Simulation summary

Compound, System, Method, Remark, ΔG° at 25 °C [kJ/mol]
"aqueous conversion of [Co(C2H6NO)(H2O)4]²⁺ (octahedral, singlet, ligand bound by 1 alcohol O and 1 amine N) to [Co(C2H7NO)(OH)(H2O)3]²⁺ (octahedral, singlet, ligand bound by 1 alcohol OH and 1 amine N, protonated at coordinated alcohol O)", "balanced by liquid water; ligand, in any protonation state: ethanolamine", ωB97M-V/SMD//B3LYP-D4 with 12 explicit outer waters and a learned potential's vibrations, not checked against measurements; unsure by about 10 kJ/mol, 11.0
"aqueous conversion of [Ru(C3H2O4)(OH)(H2O)4]⁻ (octahedral, singlet, ligand bound by 1 carboxyl O) to [Ru(C3H2O4)(OH)(H2O)3]⁻ (octahedral, singlet, ligand bound by 2 carboxyl O)", "balanced by liquid water; ligand, in any protonation state: malonate", ωB97M-V/SMD//B3LYP-D4 with 12 explicit outer waters and a learned potential's vibrations, not checked against measurements; unsure by about 10 kJ/mol, 3.0
"aqueous conversion of [Sc(C2H4NO2)2(H2O)3]⁺ (capped octahedral, singlet, ligand bound by 2 amine N and 2 carboxyl O) to [Sc(C2H4NO2)2(H2O)4]⁺ (dodecahedral, singlet, ligand bound by 2 amine N and 2 carboxyl O)", "balanced by liquid water; ligand, in any protonation state: glycinate", ωB97M-V/SMD//B3LYP-D4 with 12 explicit outer waters and a learned potential's vibrations, not checked against measurements; unsure by about 10 kJ/mol, 10.0
"aqueous conversion of [Cu(C3H4N2)3(H2O)2]²⁺ (square pyramidal, doublet, ligand bound by 3 ring N, protonated at ring N ×3) to [Cu(C3H4N2)3(H2O)3]²⁺ (octahedral, doublet, ligand bound by 3 ring N, protonated at ring N ×3)", "balanced by liquid water; ligand, in any protonation state: imidazole", r2SCAN-D4/SMD//B3LYP-D4 with no outer waters, not checked against measurements, 6.7
"aqueous conversion of [Ce(C2H6O7P2)(H2O)7]²⁺ (tricapped trigonal prismatic, singlet, ligand bound by 2 phosphoryl O, protonated at alcohol O and phosphoryl O ×2) to [Ce(C2H6O7P2)(H2O)6]²⁺ (square antiprismatic, singlet, ligand bound by 2 phosphoryl O, protonated at alcohol O and phosphoryl O ×2)", "balanced by liquid water; ligand, in any protonation state: 1-hydroxyethane-1,1-diphosphonate", ωB97M-V/SMD//B3LYP-D4 with 12 explicit outer waters and a learned potential's vibrations, not checked against measurements; unsure by about 10 kJ/mol, 3.0
"aqueous conversion of [TeO2(H3SiO4)(OH)3]²⁻ (octahedral, singlet, ligand bound by 1 O, protonated at O ×3) to [TeO(H2SiO4)(OH)4]²⁻ (octahedral, singlet, ligand bound by 1 O, protonated at O ×2)", "balanced by liquid water; ligand, in any protonation state: silicate", ωB97M-V/SMD//B3LYP-D4 with no outer waters, not checked against measurements, 5.0
"aqueous conversion of [As(H2PO4)2(OH)4]⁻ (octahedral, singlet, ligand bound by 2 phosphoryl O, protonated at phosphoryl O ×4) to [AsO(HPO4)(H2PO4)(OH)]⁻ (tetrahedral, singlet, ligand bound by 2 phosphoryl O, protonated at phosphoryl O ×3)", "balanced by liquid water; ligand, in any protonation state: phosphate", PBE0-D3(BJ)/SMD//B3LYP-D4 with no outer waters, not checked against measurements, -2.1
"aqueous conversion of [Fe(NH2OH)2(H2O)4]²⁺ (octahedral, quintet, ligand bound by 1 O on N and 1 amine N, protonated at O on N and amine N) to [Fe(NH2OH)2(H2O)3]²⁺ (trigonal bipyramidal, quintet, ligand bound by 2 O on N, protonated at amine N ×2)", "balanced by liquid water; ligand, in any protonation state: hydroxylamine", PBE0-D3(BJ)/SMD//B3LYP-D4 with no outer waters, not checked against measurements, 17.8